Formula; Space group; Case; Theory; Remark; Result
free-standing defect-free h-BN monolayer with one In adatom, at 4% biaxial tensile strain; -; relaxed adsorbed position, 72 atoms per periodic cell of the sheet; HSE06+rVV10 on r2SCAN+rVV10 geometries; -; "highest filled level relative to the vacuum (on the atom's side) -3.14 eV; lowest empty level relative to the vacuum (on the atom's side) -2.21 eV"
the reaction chd* → cyclo[CH2CHCHCHCHCH]* + H* on Mo(110) precovered with 1.8 CH2CHCHCH2 per nm²; -; 1.12 nm² cell, chd: 1,3-cyclohexadiene; rev-vdW-DF2; the layer has a lower arrangement that the search missed; "C-H distance in the transition state (breaking bond) 1.50 Å; magnitude of the transition state's imaginary frequency (rigid slab) 955 cm-1; net Bader charge on the adsorbate in the transition state -1.23 e; zero-point correction to the forward barrier -0.12 eV"
bare Rh(111); -; "surface Rh atom (bonded to 9 Rh, and to Cl of the adsorbate; level with the adsorbate-free surface's top heavy atom; one of 4 alike) beside the adsorbed product of the step TaCl5 → TaCl4* + Cl*, coverage 1.01 per nm²"; r2SCAN ΔSCF on r2SCAN+rVV10 geometries; "its lab check passed, but had no case like this; the product may have lower forms"; "core-level Rh 3d5/2 binding energy (from the Fermi level, calibrated to one measured line) 306.88 eV; core-level Rh 3d5/2 binding-energy shift (relative to the substrate's own line) -0.34 eV; initial-state part of the Rh 3d5/2 shift (relative to the substrate's own line) -0.40 eV; final-state (screening) part of the Rh 3d5/2 shift (relative to the substrate's own line) 0.06 eV"
beta-Ga₂O₃; C2/m, monoclinic; Ga-site As (As_Ga), charge +1, spin 1/2, on the Ga site with 4 O at a mean 1.84 Å, about Cs symmetry, nucleus: As with 4 O at 1.77 to 1.92 Å, part of the defect and with the most spin; HSE06; "this charge is never the stable one; the isotropic part lacks core polarization; in a test radical the isotropic part was over 25% off the all-electron value"; "isotropic ⁷⁵As hyperfine coupling a 4795 MHz; axial ⁷⁵As hyperfine coupling b (A∥ = a + 2b) 60.0 MHz"